Simulation summary

compound & symmetry & case & functional & remark & result \\
\hline
Au₅Zn₂Ga₂(001) & C2/m & slab thickness = 10.5 Å & HSE06 & doubtful: it includes the strain energy of another functional's geometry & surface energy γ 0.5 J/m^2 \\
CaTi3Bi4 & Fmmm & W substituting for Ca, 1 in 4 & r2SCAN & - & D(E) averaged from about 0.4 eV below to about 0.4 eV above E_F 0.507 states/eV per atom \\
orthorhombic ZnSiN₂ & - & As_N (site 2 of 2), sublattice concentration 1/16 & HSE06 & doubtful: it includes the strain energy of another functional's geometry & substitution energy 4.0 eV \\
Nb4WGe3 & C2/c & neutral Ge vacancy (next to 8 Nb and 2 W), 32-atom cell & HSE06 & - & D(E) averaged from about 0.4 eV below to about 0.4 eV above E_F 0.434 states/eV per atom \\